First-principles data

Ru2PbSrO6 in I-42m | DFT-PBE | average DOS within approximately ±0.4 eV of the Fermi level: 0.553 states/eV per atom | spin polarization near E_F: -24.20 % | largest on-site spin moment: 1.130 μB
AlGaSb2 in Cm, (010) surface plane, thickness t = 5.6 Å | DFT-PBE | electron work function: 4.37 eV
MoTaSe4 in Cm, sheet, 2-layer | rVV10 | cleavage energy: 0.51 J/m²
pyrite-type IrO2 | DFT-PBEsol | average DOS within approximately ±0.4 eV of the Fermi level: 0.612 states/eV per atom
CdCl2 in R-3m, sheet, layer count 1 | CHGNet 0.3.0+D3(BJ) (machine-learned potential) | cleavage energy: 0.16 J/m²
SnZnO3 in C2/m, (001) surface plane, thickness t = 7.6 Å | SevenNet-l3i5 (machine-learned potential) | E_surf: 0.78 J/m²
tetragonal scheelite VBiO4, (001) surface plane, thickness t = 5.8 Å | DFT-PBEsol | E_surf: 0.39 J/m²
GeSi2N4 in Cc, C substituting for N (site 2 of 4), 1 in 16 | HSE06@PBE (remark: doubtful) | calculated largest spacing between adjacent energy levels near the Fermi level: 2.229 eV